First-principles data

At the r2SCAN level, Cs2KPbF6 [No. 225] shows a magnetization M of 0.00 μB/atom. At the r²SCAN+rVV10 level, Cs3I2Cl3 [P4/mmm] shows a magnetization M of 0.00 μB/atom. According to r²SCAN+rVV10, BaCu2ThSe4 [No. 8] has a magnetization M of 0.00 μB/atom. According to r2SCAN, Pd8Pt4Te5 [I4/m] has a magnetization M of 0.00 μB/atom. According to PBE, BaEuGd2O5 [No. 63] has a magnetization M of 0.78 μB/atom. According to r2SCAN, Ta2NiBe3 [P63/mmc] has a magnetization M of 0.26 μB/atom. At the PBE level, Co2NiPtN [No. 123] shows a magnetization M of 0.80 μB/atom. At the r²SCAN+rVV10 level, PrNdN2 [No. 166] (remark: 4f moments left out) shows a magnetization M of 0.00 μB/atom. According to r²SCAN+rVV10, LaThI6 [No. 6] has a magnetization M of 0.01 μB/atom. At the r²SCAN+rVV10 level, NiAs-type magnesium polonide shows a magnetization M of 0.00 μB/atom. At the PBE level, KMnCrS4 [No. 11] shows a magnetization M of 0.43 μB/atom. At the r²SCAN+D4 level, AgPaSe3 [No. 148] shows a magnetization M of 0.00 μB/atom. According to r²SCAN+rVV10, BaCrCl4 [No. 140] has a magnetization M of 0.00 μB/atom. At the r²SCAN+U level, KNa2Ag2F5 [No. 160] shows a magnetization M of 0.00 μB/atom. According to PBE, B4CN4 [No. 8] has a magnetization M of 0.00 μB/atom. According to r²SCAN+D4, POF3 [P-3m1] has a magnetization M of 0.00 μB/atom. At the PBE level, YRhPtSi2 [No. 129] shows a magnetization M of 0.00 μB/atom. At the r2SCAN level, KNiSnO4 [P2/c] shows a magnetization M of 0.00 μB/atom. According to r2SCAN, Li3ScBi2 [I-42d] has a magnetization M of 0.00 μB/atom. According to r2SCAN, CsBiSe2 [No. 166] has a magnetization M of 0.00 μB/atom. At the r²SCAN+U level, NaCo3O4 [I-42m] shows a magnetization M of 0.25 μB/atom. According to r²SCAN+U, BaSmFe2O5 [No. 123] (remark: 4f moments left out) has a magnetization M of 0.00 μB/atom. At the rVV10 level, BeTe2 [No. 113] shows a magnetization M of 0.00 μB/atom. At the r2SCAN level, TiVB4 [I-4m2] shows a magnetization M of 0.00 μB/atom.